DFT results

With r2SCAN+rVV10, we obtain for one W atom on a perfect, vacancy-free 1H-WSe₂ ML sheet (freestanding) (remark: this method missed its lab check) a saddle-point energy for passing through, measured from the free-atom limit of -0.73 eV and an E_f of the penetration transition state (μ_W = bulk W) of 7.63 eV. With RPBE on r2SCAN+rVV10 geometries, we obtain for one rhodium atom on an unsupported, defect-free monolayer of 1T-PtS₂ (remark: the same calculation in r2SCAN+rVV10 missed its lab check; may not be converged) a saddle-point energy for passing through, measured from the free-atom limit of -0.14 eV. Calculations on one Ta atom on free-standing monolayer 1H-WS2 with O in place of one S of the upper face with rev-vdW-DF2 on r2SCAN+rVV10 geometries (remark: the same calculation in r2SCAN+rVV10 missed its lab check) yield a saddle-point energy for passing through, measured from the free-atom limit of -0.57 eV and a relative energy of the pass-through transition state (zero: adatom on pristine sheet) of 1.67 eV. With RPBE on r2SCAN+rVV10 geometries, we obtain for one Ru atom on free-standing monolayer h-BN with a six-atom hole (one ring) whose 6 rim atoms each carry one H (remark: the same calculation in r2SCAN+rVV10 missed its lab check; the atom pulls one of the sheet's from its place) a saddle-point energy for passing through, measured from the free-atom limit of -0.95 eV and a relative energy of the pass-through transition state (zero: adatom on pristine sheet) of -0.60 eV. With RPBE on r2SCAN+rVV10 geometries, we obtain for Zn single atom + V_S(top) in free-standing 1T-SnS₂ monolayer (remark: the same calculation in r2SCAN+rVV10 missed its lab check; may not be converged) a saddle-point energy for passing through, measured from the free-atom limit of 0.53 eV and a relative energy of the pass-through transition state (zero: adatom on pristine sheet) of 0.89 eV. Calculations on one Na atom on a free-standing 1H-MoTe₂ sheet with an O impurity on one Te site of the upper surface with RPBE on r2SCAN+rVV10 geometries (remark: the same calculation in r2SCAN+rVV10 missed its lab check; a lower path may be missing) yield a saddle-point energy for passing through, measured from the free-atom limit of 2.94 eV and a relative energy of the pass-through transition state (zero: adatom on pristine sheet) of 3.47 eV. Calculations on Mg/GaS monolayer with one upper-face S monovacancy (one Mg atom, no substrate) with HSE06+rVV10 on r2SCAN+rVV10 geometries (remark: the same calculation in r2SCAN+rVV10 missed its lab check) yield a saddle-point energy for passing through, measured from the free-atom limit of 0.21 eV and a relative energy of the pass-through transition state (zero: adatom on pristine sheet) of 0.39 eV. Calculations on Mn single atom + V_S(top) in free-standing 1T-TiS₂ monolayer with HSE06+rVV10 on r2SCAN+rVV10 geometries (remark: the same calculation in r2SCAN+rVV10 missed its lab check) yield a saddle-point energy for passing through, measured from the free-atom limit of -0.88 eV and a relative energy of the pass-through transition state (zero: adatom on pristine sheet) of 2.05 eV.